C6H9KO8 in P21 by r2SCAN+rVV10 -> electrons per atom (filled shells, O 2p) 4.7, band centre from the valence band top (filled shells, O 2p) -3.44 eV
HfZrRh2 in Cmcm by r2SCAN -> electrons per atom (filled shells, Hf 5d) 2.9, band centre from the Fermi level (filled shells, Hf 5d) -3.26 eV, electrons per atom (filled shells, Zr 4d) 2.8, band centre from the Fermi level (filled shells, Zr 4d) -2.51 eV, electrons per atom (filled shells, Rh 4d) 8.3, band centre from the Fermi level (filled shells, Rh 4d) -3.20 eV
scheelite-type NH4ReO4 in I41/a by r2SCAN+rVV10 -> electrons per atom (filled shells, O 2p) 4.7, band centre from the valence band top (filled shells, O 2p) -1.63 eV
KSmP4O12 in C2/c, no. 15 by r2SCAN -> electrons per atom (filled shells, K 3p) 6.0, band centre from the valence band top (filled shells, K 3p) -11.10 eV, electrons per atom (filled shells, Sm 5d) 1.1, band centre from the valence band top (filled shells, Sm 5d) -3.61 eV, electrons per atom (filled shells, P 3p) 1.1, band centre from the valence band top (filled shells, P 3p) -5.73 eV
Sc2NiPdSb2 in Pm, no. 6 by r2SCAN -> electrons per atom (filled shells, Sc 3d) 1.9, band centre from the valence band top (filled shells, Sc 3d) -2.53 eV, electrons per atom (filled shells, Ni 3d) 8.9, band centre from the valence band top (filled shells, Ni 3d) -2.33 eV, electrons per atom (filled shells, Pd 4d) 9.3, band centre from the valence band top (filled shells, Pd 4d) -4.16 eV
Cr3Pd2 in C2/m, no. 12 by r2SCAN -> electrons per atom (filled shells, Cr 3d) 5.0, band centre from the Fermi level (filled shells, Cr 3d) -1.95 eV, electrons per atom (filled shells, Pd 4d) 9.3, band centre from the Fermi level (filled shells, Pd 4d) -3.09 eV
LiBa2OsO6 in Fm-3m, no. 225 by r2SCAN -> electrons per atom (filled shells, Ba 5p) 5.9, band centre from the Fermi level (filled shells, Ba 5p) -11.85 eV, electrons per atom (filled shells, Os 5d) 4.8, band centre from the Fermi level (filled shells, Os 5d) -6.44 eV, electrons per atom (filled shells, O 2p) 5.0, band centre from the Fermi level (filled shells, O 2p) -3.55 eV
La2NiAl10 in I4/mmm, no. 139 by r2SCAN -> electrons per atom (filled shells, Al 3p) 2.2, band centre from the Fermi level (filled shells, Al 3p) -3.55 eV